Calculated properties

* Sc8C3OSe4 [#166]: DFT (r2SCAN) reflectance (450 nm) 33 %, reflectance (550 nm) 36 %, reflectance (633 nm) 32 %, reflectance (650 nm) 31 %
* Zr2PdGa [#123]: DFT (r2SCAN) reflectance (450 nm) 40 %, reflectance (550 nm) 54 %, reflectance (633 nm) 62 %, reflectance (650 nm) 63 %